CF3 adsorbed on the Ir(111) surface | RPBE//rev-vdW-DF2 (remark: the same calculation in rev-vdW-DF2 missed its lab check) | formation energy (against HF(g), CH4(g) and H2(g)): 2.89 eV
HfZrO4 (HZO) in P21, Al_Hf, an ordered alloy | DD-RSH-CAM | distance from the Al atom to its nearest neighbour, O (charge +1): 1.82 Å | displacement of the Al atom from the lattice site (charge +1): 0.47 Å | distance from the Al atom to its nearest neighbour, O (charge -1): 1.87 Å | displacement of the Al atom from the lattice site (charge -1): 0.27 Å
polar orthorhombic (Pca21) HfO2 with Sr on 3.12% of the cation sites and compensating vacancies on 1.56% of the O sites, clamped to the polar phase's (001) plane at -3% biaxial strain, in its own lowest orientation, one quasi-random Hf31SrO63 cell | r²SCAN+rVV10 (remark: not checked against measurements) | shortest edge of the pseudocubic cell: 4.872 Å | middle edge of the pseudocubic cell: 5.086 Å | longest edge of the pseudocubic cell: 5.300 Å
gaseous RhCl3⁺, quartet, cation of: rhodium trichloride | ωB97M-V//ωB97X-D3(BJ) (remark: a ground state's spin is unsure) | electronic energy of the doublet relative to the quartet: -0.04 eV
TiAl in P4/mmm, antisite disorder, long-range order parameter 0.49, where 1 is ordered and 0 random | GGA-PBEsol | shortest distance from Al to the nearest Al: 2.72 Å | shortest distance from Al to the nearest Ti: 2.67 Å | shortest distance from Ti to the nearest Ti: 2.68 Å
am-InGaZnO4, Zn atom (bonded to 5 O; 3.38 Å from the defect) at interstitial H (charge -1; as H on metal; nearest metals Ga at 1.7 Å, Zn at 1.7 Å, Zn at 2.8 Å, Ga at 3.1 Å and Zn at 3.2 Å) | LAK on r²SCAN geometries (remark: such values missed their lab check; a learned potential made the glass; usually not the lowest form at this charge) | quadrupole coupling C_Q of ⁶⁷Zn: -8.4 MHz
gaseous TaHCl3, name: trichlorohydridotantalum | binary-encounter-Bethe (BEB) theory on Hartree-Fock orbitals with an ωB97M-V threshold (remark: not checked against measurements; Hartree-Fock's electronic state may differ from DFT's) | total electron-impact ionization cross section at 50 eV: 12.8 Å² | total electron-impact ionization cross section at 70 eV: 13.5 Å² | total electron-impact ionization cross section at 100 eV: 13.0 Å² | total electron-impact ionization cross section at 200 eV: 10.1 Å² | total electron-impact ionization cross section at 500 eV: 5.87 Å² | total electron-impact ionization cross section at 1000 eV: 3.53 Å²
oxygen vacancy near the interface of silicon (110) with SiO2, 3.5 Å into the amorphous SiO2 from interface 1, at a site bonded to 2 Si | HISS (remark: one site in one model; one charge is only metastable; the same calculation in HSE06 missed its lab check) | transition level above valence band of Si (+1/0): -1.57 eV
amorphous InGaZnO_x (In/Ga/Zn molar ratio 1/3/6), In atom (bonded to 5 O; to 6 O without the defect; 2.59 Å from the defect) at an O vacancy (charge 0; the missing O was bonded to 2 In, 1 Ga and 1 Zn; nearest metals Zn at 1.8 Å, In at 1.8 Å, Ga at 2.3 Å, In at 2.6 Å and Zn at 3.3 Å) | r²SCAN (remark: such values missed their lab check, which had only other elements; a learned potential made the glass; it may ionize in a larger cell) | quadrupole coupling C_Q of ¹¹⁵In: 246 MHz | field-gradient asymmetry η: 0.83
clean (0001) surface of ruthenium, reaction Hf(OtBu)4 → C16H35HfO4* + H* (by C-H scission; Hf(OtBu)4 = tetrakis(tert-butoxo)hafnium) at a full inhibitor layer of butanethiol (bound by BuSH → C4H9S* + ½ H2; 5.7 per nm²), 1.57 nm² cell, gas at 10 Pa | transition-state theory on r²SCAN+rVV10 (remark: not checked against measurements; from a constrained structure, not a true saddle; the inhibitors move aside, over an unknown barrier; with estimated vibrations) | Arrhenius activation energy of the reaction from the adsorbed state (250 °C): 4.42 eV | log10 of the prefactor of the reaction from the adsorbed state in s⁻¹ (250 °C): 11.4 | log10 of the rate constant of the reaction from the adsorbed state in s⁻¹ (250 °C): -31.2 | log10 of the reaction probability per collision (250 °C): -45.6
interstitial H at the asymmetric 52.2° grain boundary (3 -4 0)/(2 -11 10) (Σ75) in fcc Cu, site ranked 78 of 151 from the most stable by a learned potential, 1.04 solute atoms per nm² | PBEsol + Landauer transport (remark: the same calculation in r2SCAN missed its lab check on pure metals' clean boundaries) | specific resistance added to the clean boundary's: 0.024 fΩ m² | specific resistance: 0.219 fΩ m² | mean electron reflection probability: 20.4 % | Landauer conductance per area: 0.9304 ×10¹⁵ S/m²
OH-terminated a-WO3 (4.1 OH/nm²) as a model for tungsten native oxide, reaction Hf(MeCp)2Me(OMe) → Hf(MeCp)2(OMe)* + Me* (Hf(MeCp)2Me(OMe) = methoxo(methyl)bis(methylcyclopentadienyl)hafnium), 1.46 nm² cell, gas at 10 Pa | transition-state theory on rev-vdW-DF2//r²SCAN+rVV10 (remark: this method missed its lab check on sticking probabilities; a lower path may exist; one patch of a glass that a learned potential made; with estimated vibrations) | log10 of the net rate per site in s⁻¹, ignoring competing reactions (150 °C): -7.6 | log10 of the net rate per site in s⁻¹, ignoring competing reactions (250 °C): -7.0 | log10 of the net rate per site in s⁻¹, ignoring competing reactions (350 °C): -6.5 | log10 of the net rate per site in s⁻¹, ignoring competing reactions (450 °C): -6.5
ZrO2 (zirconium dioxide) in Pca21, Ru_Zr | DD-RSH-CAM (remark: less sure for a partly filled d or f shell; a charge may not be stable) | transition level above valence band (+2/+1): 1.04 eV | transition level below conduction band (+2/+1): 5.43 eV
Si(100)-(2×1) fully terminated by H–Si–Si–OH dimers, all oriented the same way along the row, reaction O-H* + AlMe3 → O-AlMe2* + CH4 (first ligand exchange), 1.18 nm² cell | HSE06-D3(BJ)//r²SCAN+rVV10 with a CCSD(T) cluster correction (remark: not checked against measurements) | adsorption energy before reaction (negative if bound): -1.33 eV | reaction energy (from the separated reactants to the separated products): -2.51 eV | reaction energy (from the separated reactants to the adsorbed products, before desorption): -2.67 eV | desorption energy of the gaseous product: 0.17 eV
rearranged form of bare β-Si3N4(0001), recoil ejection of N from the surface, kick along the outward normal to the N atom, which has 3 N-Si bonds to the surface and lies 0.46 Å below the highest atom, 1.50 nm² cell at 0 K, one trajectory after a recoil of 11.79 eV | r²SCAN molecular dynamics | kinetic energy of the N along the normal (at 4.33 fs): 10.00 eV | kinetic energy of the N along the normal (at 9.3 fs): 6.59 eV | kinetic energy of the N along the normal (at 14.44 fs): 4.08 eV | kinetic energy of the N along the normal (at 22.12 fs): 2.41 eV | kinetic energy of the N along the normal (at 33.04 fs): 1.22 eV | kinetic energy of the N along the normal (at 48.13 fs): 0.61 eV
amorphous SiO2 with 4.1 OH per nm², reaction O-H* + Hf(OiPr)4 → O-Hf(OiPr)3* + iPrOH (Hf(OiPr)4 = tetraisopropoxohafnium) at a full inhibitor layer of acetic acid (bound by AcOH + OH* → C2H3O2* + H2O; 3.4 per nm²), 1.45 nm² cell, gas at 10 Pa | transition-state theory on ωB97M-V//r²SCAN+rVV10 (remark: not checked against measurements; from a constrained structure, not a true saddle; one patch of a glass that a learned potential made; the separated products may be too high; the slab has a lower form; the true top may be higher; with estimated vibrations) | log10 of the net rate per site in s⁻¹, ignoring competing reactions (150 °C): 2.8 | log10 of the net rate per site in s⁻¹, ignoring competing reactions (250 °C): 3.1 | log10 of the net rate per site in s⁻¹, ignoring competing reactions (350 °C): 1.8